When monoclinic ordered SnS$_{0.5}$Se$_{1.5}$ in C2 is calculated with GGA-PBE (remark: doubtful: it includes the strain energy of another functional's geometry), the formation energy per atom is -0.30 eV per atom.
When monoclinic H$_{2}$CdTiO$_{4}$ in Pm is calculated with DFT-LDA, the formation energy per atom is -2.09 eV per atom.
When LaScAl2O6 in I-42m is calculated with GGA-PBE, the formation energy per atom is -3.16 eV per atom.
When trigonal ScTaS$_{2}$Te$_{2}$ in P3m1 is calculated with SevenNet-0 (machine-learned potential) (remark: doubtful: it includes the strain energy of another functional's geometry), the formation energy per atom is -0.98 eV per atom.
We ran GGA-PBE on trigonal Li$_{3}$Ag$_{3}$SbAs in P3m1 and found that its formation energy per atom is -0.32 eV per atom.
When tetragonal TiTa$_{2}$Nb$_{2}$N$_{5}$ in I4/mmm is calculated with GGA-PBE (remark: doubtful: it includes the strain energy of another functional's geometry), the formation energy per atom is -1.32 eV per atom.
We ran MACE-MPA-0 (machine-learned potential) on BaAl2TiO6 in P21/m and found that its formation energy per atom is -2.90 eV per atom.
When orthorhombic InGaAlSb$_{3}$ in Imm2 is calculated with DFT-LDA, the formation energy per atom is -0.14 eV per atom.
When Tb3IrNi2Ga8 in Immm is calculated with GGA-PBE, the formation energy per atom is -0.62 eV per atom.
We ran MACE-MPA-0 (machine-learned potential) on tetragonal LaLuAl$_{2}$O$_{6}$ in P4/mmm and found that its formation energy per atom is -3.37 eV per atom.
When Pb4SeTe3 in C2/m is calculated with DFT-LDA, the formation energy per atom is -0.44 eV per atom.
We ran PET-OMat-S (machine-learned potential) on tetragonal Pb3SSeTe in I4mm, no. 107 and found that its formation energy per atom is -0.48 eV per atom.
We ran DFT-LDA on β-CrPO$_{4}$ (remark: not the ground state; doubtful: it includes the strain energy of another functional's geometry) and found that its formation energy per atom is -2.37 eV per atom.
When tetragonal ordered PbTi$_{0.5}$Zr$_{0.5}$O$_{3}$ in P4/mmm is calculated with GGA-PBEsol (remark: doubtful: it includes the strain energy of another functional's geometry), the formation energy per atom is -2.45 eV per atom.
When trigonal SnReS$_{3}$Se in P3m1 is calculated with PBE+D3(BJ), the formation energy per atom is -0.21 eV per atom.
When orthorhombic WNbIr$_{2}$O$_{8}$ in Pmmm is calculated with TPSS (remark: doubtful: it includes the strain energy of another functional's geometry), the formation energy per atom is -1.51 eV per atom.